a-InGaZnO4 (cooling rate 270 K/ps), O atom (bonded to 2 In and 1 Ga; 2.89 Å from the defect) at interstitial H (charge -1; as a hydroxyl; nearest metals Zn at 2.5 Å, Ga at 2.6 Å, Zn at 2.6 Å, Ga at 2.8 Å and In at 2.8 Å) by r²SCAN (remark: not checked against measurements; a learned potential made the glass; it may ionize in a larger cell; metals trap two of the electrons, and in HSE06 such forms are almost never as stable as charge +1; without the cell's charged background, about 0.2 eV higher per unit of positive charge; with the core hole its sign may differ) → O 1s XPS binding energy shift (initial-state approximation) referenced to the mean of all O sites in the defect-free film -0.20 eV, O 1s binding energy shift without final-state effects, relative to the same atom in the absence of the defect 0.00 eV